{"compound": "hexagonal BiK2Na", "space_group": "P63/mmc, hexagonal", "system": "(10-10) face, 9.8 Å thick", "method": "HISS", "E_vac − E_VBM [eV]": 2.6}
{"compound": "orthorhombic Pd4Sb4Sr3", "space_group": "Immm, orthorhombic", "system": "neutral Pd vacancy (V_Pd) (3-fold site), 33-atom simulation cell", "method": "DFT-r2SCAN", "DOS within ~0.4 eV of E_F [states/eV per atom]": 0.455}
{"compound": "monoclinic Bi2NaO6Ru", "space_group": "P21/c, monoclinic", "system": "(0 0 1) face, 4.0 Å thick", "method": "DFT-HSE06", "remark": "not the ground state", "calculated E_g [eV]": 1.8}
{"compound": "vacancy-ordered double perovskite Rb2ZrCl6", "space_group": "Fm-3m", "system": "neutral H interstitial, 36-atom cell", "method": "DD-r2SCANH", "calculated largest E_g near the Fermi energy [eV]": 4.141, "total spin moment per cell [μ_B]": 1, "largest on-site spin moment [μ_B]": 0.706}
{"compound": "NiBi2", "space_group": "Pa-3", "system": "Pb substituting for Bi, 1 in 16", "method": "DFT-r2SCAN", "unit-cell edge length a [Å]": 6.537, "average distance from the dopant site to its 3 nearest neighbors [Å]": 2.716, "change in average atomic volume [%]": 0.009}
{"compound": "SrZrO3", "space_group": "Pnma", "system": "Ag substituting for Sr, 1 in 8", "method": "DFT-r2SCAN", "total spin moment per cell [μ_B]": 1, "largest on-site spin moment [μ_B]": 0.339}
{"compound": "monoclinic CoMn2O3S3", "space_group": "Cm, monoclinic", "method": "r2SCAN+rVV10", "largest on-site spin moment [μ_B]": 2.748, "formation energy referenced to the C2/m phases of Mn2CoO6 and Mn2CoS6 [meV/atom]": 126.0}
{"compound": "tetragonal BCo2ScSi", "space_group": "I4mm, tetragonal", "system": "(1 0 0) face, 3.6 Å thick", "method": "DFT-r2SCAN", "DOS within ~0.2 eV of E_F [states/eV per atom]": 0.526}
{"compound": "Ti5Ga11", "space_group": "P4mm", "system": "Nb substituting for Ti (site 5 of 5), 20% Nb", "method": "DFT-r2SCAN", "unit-cell edge length a [Å]": 3.858, "length of lattice vector c [Å]": 16.60, "average distance from the dopant site to its 12 nearest neighbors [Å]": 2.845, "change in average atomic volume [%]": 0.324}
{"compound": "tetragonal CaCoIrSi2", "space_group": "I-4m2, tetragonal", "method": "DFT-HSE06", "DOS within ~0.2 eV of E_F [states/eV per atom]": 0.234}
{"compound": "Pt3Cu4", "space_group": "R3m", "method": "DFT-PBEsol", "formation energy from the elements [eV per atom]": -0.1}
{"compound": "rhombohedral InMg3Rh3", "space_group": "R-3m, rhombohedral", "system": "Co-for-Rh substitution (Co_Rh), dopant: Co, 8.33%", "method": "DFT (LDA)", "DOS within ~0.4 eV of E_F [states/eV per atom]": 0.419}
{"compound": "monoclinic Co2Cs4F2SSe3", "space_group": "Cm, monoclinic", "method": "r2SCAN+rVV10", "remark": "doubtful", "reciprocal of the direction-averaged inverse hole effective mass [m₀]": 1.624}
{"compound": "rhombohedral H6RhY", "space_group": "R-3m, rhombohedral", "system": "La-for-Y substitution (La_Y), 1-in-8 replacement", "method": "DFT-r2SCAN", "calculated largest E_g near the Fermi energy [eV]": 1.552, "calculated E_gap (HOMO-LUMO) [eV]": 1.552}
{"compound": "BiTaO4", "space_group": "P-1", "method": "DFT-PBEsol", "formation energy from the elements [eV per atom]": -2.3}
{"compound": "monoclinic HgMgTe3Zn", "space_group": "Cm, monoclinic", "system": "Bi-for-Hg substitution (Bi_Hg), 1-in-6 replacement", "method": "DFT-HSE06", "remark": "doubtful: it includes the strain energy of another functional's geometry", "substitution energy [eV]": 1.8}
{"compound": "monoclinic HOSeY", "space_group": "P21/m, monoclinic", "system": "(0 1 0) face, 17.8 Å thick", "method": "r2SCAN+D3(BJ)", "surface formation energy [J m⁻²]": 0.9}
{"compound": "monoclinic Ni3Si8Ti", "space_group": "C2/m, monoclinic", "system": "As-for-Si substitution (As_Si) (site 2 of 4), 1-in-24 replacement", "method": "DFT-r2SCAN", "DOS within ~0.4 eV of E_F [states/eV per atom]": 0.358}
{"compound": "triclinic NbS12V3", "space_group": "P1, triclinic", "method": "HSE06+D3(BJ)", "remark": "doubtful", "largest on-site spin moment [μ_B]": 1.250}
{"compound": "orthorhombic BrCs2I3Pb", "space_group": "Immm, orthorhombic", "system": "(0 0 1) face, 9.5 Å thick", "method": "DFT-HSE06", "calculated E_g (direct) [eV]": 2.451}
{"compound": "monoclinic BrHK2S", "space_group": "P21/m, monoclinic", "system": "(0 1 0) face, 7.2 Å thick", "method": "DFT-HSE06", "calculated E_g (direct) [eV]": 3.932}
{"compound": "Pd2SnTi", "system": "thin (110)-oriented layer, ca. 9 Å thick, outermost palladium exchanged for iron", "method": "DFT-PBEsol", "remark": "doubtful", "DOS within ~0.2 eV of E_F [states/eV per atom]": 0.819, "spin polarization P close to the Fermi level [%]": -6.77, "largest on-site spin moment [μ_B]": 1.642}
{"compound": "tetragonal CuGa2LaZn", "space_group": "I-4m2, tetragonal", "system": "neutral Cu vacancy (V_Cu), 25-atom simulation cell", "method": "DFT-PBEsol", "DOS within ~0.4 eV of E_F [states/eV per atom]": 0.466}
{"compound": "RbCuCl3", "space_group": "I4/mcm", "system": "(100) surface, 14.1 Å film", "method": "BEEF-vdW", "electron work function [eV]": 6.7}
{"compound": "cubic AuCuSn", "space_group": "F-43m, cubic", "method": "DFT-PBEsol", "bulk modulus B [GPa]": 107}
{"compound": "monoclinic SeSn", "space_group": "P21/m, monoclinic", "system": "ultrathin sheet, 4-layer", "method": "EV93", "remark": "doubtful: the cells may differ in a second way, such as a distortion that only some of them made, so their differences needn't come from the stated change", "conduction-band effective mass [m₀]": 1.19}
{"compound": "CaZnAs", "space_group": "C2/m", "system": "(010) surface, 12.6 Å film", "method": "DFT-HSE06", "E_vac − E_CBM [eV]": 2.6}
{"compound": "monoclinic LaO4Ta", "system": "Sn-for-Ta substitution (Sn_Ta), 1-in-4 replacement", "method": "DFT (LDA)", "total spin moment per cell [μ_B]": 0.983, "largest on-site spin moment [μ_B]": 0.137}
{"compound": "In4N5Sc", "system": "thin (100)-oriented layer, slab thickness ca. 7 Å, Miller indices {310} referred to the underlying cubic lattice", "method": "DFT-r2SCAN", "E_vac − E_VBM [eV]": 4.4}
{"compound": "tetragonal In5IrZr", "space_group": "P4/mmm, tetragonal", "system": "neutral Zr self-interstitial (Zr_i), 28-atom simulation cell", "method": "DFT-r2SCAN", "largest displacement magnitude among host-lattice atoms [Å]": 0.480}
{"compound": "tetragonal InMg2PtSr", "space_group": "I4mm, tetragonal", "system": "Ag-for-In substitution (Ag_In), 1-in-5 replacement", "method": "DFT-PBEsol", "substitution energy [eV]": 0.2}
{"compound": "trigonal Cd4Se3Te3Zn2", "space_group": "P3m1, trigonal", "method": "MS-PBEl", "calculated largest E_g near the Fermi energy [eV]": 0.567, "calculated E_gap (HOMO-LUMO) [eV]": 0.567}